DFT results

According to BEEF-vdW on rev-vdW-DF2 geometries, an ordered monolayer of the alkyne C20H38 (R-C≡CH → RCC* + ½ H2, R = octadecyl) on Ni(111) (clean surface) (Γ = 5.5 molecules nm⁻², 2/cell) (remark: not checked against measurements; uncertain by about 0.2 μB) has a change in the ferromagnetic slab's spin moment on coating of -1.0 μB per molecule.